{"formula": "F6In2Sn", "sg": "Fm-3m", "xc": "PET-MAD-S 1.6 (machine-learned potential)", "compression modulus [GPa]": 25}